Simulation summary

We ran r2SCANh on Bi2Ti3O9 (C2/c) and found that its calculated band gap is 3.3 eV.